Calculated properties

A15 V₃Pd (+2.4% shear strain between [110] and [001]) was studied in DFT-r2SCAN, where its mean nearest-neighbor separation equals 2.458 Å, its shortest bond length from V to its first coordination sphere equals 2.391 Å and its d_max from V to its first coordination shell equals 2.971 Å.
Within DFT-r2SCAN, CdAl2O4 (P21/m) (+2% biaxial strain in the (001) plane, other dimensions held) is found to have a mean nearest-neighbor separation of 1.964 Å.
Within DFT-PBEsol, Cu₂GaScO₄ (P3̄m1) (on the lattice of Cu2GaAlO4) is found to have a mean nearest-neighbor separation of 1.836 Å and a mean bond length between the Sc site and its 6 nearest neighbours of 2.013 Å.
Within DFT-PBEsol, K2NiF4-type Sr₂FeO₄ (spins up-down-up-down) is found to have a mean nearest-neighbor separation of 2.071 Å.
Within DFT-r2SCAN, ZrW₃CrN₅ (R3m) (on the lattice of ZrNb3CrN5) is found to have a mean nearest-neighbor separation of 2.108 Å and a mean bond length between the W site and its 6 nearest neighbours of 2.213 Å.
Y₃GaSe₄S₂ (P1) (+3.6% biaxial strain in the (001) plane, other dimensions held) was studied in DFT-r2SCAN, where its mean nearest-neighbor separation equals 2.590 Å, its shortest bond length from Ga to its first coordination sphere equals 2.315 Å and its d_max from Ga to its first coordination shell equals 2.448 Å.
Cd₂SeTe (Amm2) was studied in r²SCAN+rVV10, where its mean nearest-neighbor separation equals 2.809 Å, its lattice constant a equals 4.048 Å, its cell parameter along the b axis equals 4.016 Å and its average Cd-site bond length (first coordination sphere) equals 2.838 Å.
Within DFT-PBEsol, FePdCu2 (I-4m2) (spins 120° spiral) is found to have a mean nearest-neighbor separation of 2.585 Å.
Within DFT-PBEsol, Gd2BiO2 (I4/mmm) (+3% shear strain between [001] and [100]) is found to have a mean nearest-neighbor separation of 2.489 Å, a shortest bond length from Gd to its first coordination sphere of 2.240 Å and a d_max from Gd to its first coordination shell of 2.244 Å.
Ag₂ZnSiO₄ (Pc) (+1.5% biaxial strain in the (010) plane, other dimensions held) was studied in DFT-r2SCAN, where its mean nearest-neighbor separation equals 1.866 Å, its shortest bond length from Ag to its first coordination sphere equals 2.354 Å and its d_max from Ag to its first coordination shell equals 2.545 Å.
Within DFT-HSE06, ZnTl₃AsSe₄ (P1) (on the lattice of ZnIn3AsSe4) is found to have a mean nearest-neighbor separation of 2.544 Å and a mean bond length between the Tl site and its 4 nearest neighbours of 2.665 Å.
La₂TiN₂Te₂ (I4/mmm) (on the lattice of La2TiN2Se2) was studied in DFT-r2SCAN, where its mean nearest-neighbor separation equals 2.443 Å and its average Te-site bond length (first coordination sphere) equals 2.826 Å.
YGaN₂ (P3m1) (on the lattice of InGaN2) was studied in DFT-r2SCAN, where its mean nearest-neighbor separation equals 1.999 Å and its mean bond length between the Y site and its 4 nearest neighbours equals 2.155 Å.
W₂Ta₃C₅ (R3̄m) (on the lattice of W2Zr3C5) was studied in DFT-r2SCAN, where its mean nearest-neighbor separation equals 2.267 Å and its mean bond length between the Ta site and its 6 nearest neighbours equals 2.297 Å.
RbCrSe₂O₈ (P3̄) (on the lattice of RbCrS2O8) was studied in DFT-r2SCAN, where its mean nearest-neighbor separation equals 1.775 Å and its mean bond length between the Se site and its 4 nearest neighbours equals 1.652 Å.
Cr₃GaTiSe₈ (R3m) (spins up-up-down) was studied in DFT-PBEsol, where its mean nearest-neighbor separation equals 2.431 Å.
Hg₃CdSe₂Te₂ (R3m) (on the lattice of Hg3ZnSe2Te2) was studied in DFT-r2SCAN, where its mean nearest-neighbor separation equals 2.677 Å and its mean bond length between the Cd site and its 4 nearest neighbours equals 2.697 Å.
K₃BSb₂ (C2/c) (on the lattice of K3BAs2) was studied in DFT-HSE06, where its mean nearest-neighbor separation equals 2.563 Å and its average Sb-site bond length (first coordination sphere) equals 2.054 Å.
Pd₃Al₅ (Pmmm) (on the lattice of Ag3Al5) was studied in DFT-r2SCAN, where its mean nearest-neighbor separation equals 2.752 Å and its mean bond length between the Pd site and its 12 nearest neighbours equals 2.877 Å.
Within DFT-r2SCAN, YMn₂Co₂ (I4/mmm) (+1% biaxial strain in the (110) plane, other dimensions held) (remark: doubtful) is found to have a mean nearest-neighbor separation of 2.448 Å, a shortest bond length from Y to its first coordination sphere of 2.973 Å and a d_max from Y to its first coordination shell of 3.231 Å.
alpha-cristobalite SiO₂ (P4₁2₁2) was studied in DFT-r2SCAN, where its mean nearest-neighbor separation equals 1.612 Å, its unit-cell edge length c equals 6.937 Å and its shortest Si nearest-neighbor distance equals 1.612 Å. When it is measured, a = 4.97, c = 6.94 Å (low-cristobalite).
wurtzite CdTe (+3.6% shear strain between [11-20] and [1-100]) was studied in DFT-HSE06, where its mean nearest-neighbor separation equals 2.834 Å, its shortest bond length from Te to its first coordination sphere equals 2.834 Å and its d_max from Te to its first coordination shell equals 2.850 Å.
Within DFT-HSE06, KZnP (P-6m2) (on the lattice of RbZnP) is found to have a mean nearest-neighbor separation of 2.787 Å and a mean bond length between the K site and its 12 nearest neighbours of 3.616 Å.
Ga7P6Sb (R3m) (on the lattice of In7P6Sb) was studied in DFT-r2SCAN, where its mean nearest-neighbor separation equals 2.549 Å and its mean bond length between the Ga site and its 4 nearest neighbours equals 2.599 Å.
Zr₃N (P6₃22) (on the lattice of Zr3O) was studied in DFT-r2SCAN, where its mean nearest-neighbor separation equals 2.255 Å and its mean bond length between the N site and its 6 nearest neighbours equals 2.255 Å.
Ni₂Se₃ (R3̄m) (on the lattice of Pt2Se3) was studied in r²SCAN+rVV10, where its mean nearest-neighbor separation equals 2.417 Å and its mean bond length between the Ni site and its 6 nearest neighbours equals 2.442 Å.
Within DFT-r2SCAN, In₆WO₁₂ (R3̄) (on the lattice of Tl6WO12) is found to have a mean nearest-neighbor separation of 2.069 Å and a mean bond length between the In site and its 6 nearest neighbours of 2.273 Å.
Within HSE06+D3, C₄H₁₂Br₄FeAs (F4̄3m) (+3% shear strain between [001] and [110]) is found to have a mean nearest-neighbor separation of 1.411 Å, a shortest bond length from Br to its first coordination sphere of 2.342 Å and a d_max from Br to its first coordination shell of 2.347 Å.
Within DFT-PBEsol, GdPd₂Ga₃ (P6/mmm) (on the lattice of GdPd2Al3) is found to have a mean nearest-neighbor separation of 2.685 Å and a mean bond length between the Ga site and its 8 nearest neighbours of 2.641 Å.
PbGe₃Se₂Te₂ (Fmm2) (on the lattice of Sn3PbSe2Te2) was studied in DFT-r2SCAN, where its mean nearest-neighbor separation equals 2.778 Å and its mean bond length between the Ge site and its 6 nearest neighbours equals 3.184 Å.
PbGeSi₄N₈ (I4̄) (+1.5% shear strain between [100] and [001]) was studied in DFT-HSE06, where its mean nearest-neighbor separation equals 1.762 Å, its shortest bond length from Ge to its first coordination sphere equals 1.888 Å and its d_max from Ge to its first coordination shell equals 1.903 Å.
Within DFT-r2SCAN, CeLi2In (P4/mmm) (+4.5% shear strain between [001] and [100]) (remark: doubtful: the cell may not be fully relaxed) is found to have a mean nearest-neighbor separation of 2.885 Å and a shortest bond length from In to its first coordination sphere of 2.838 Å.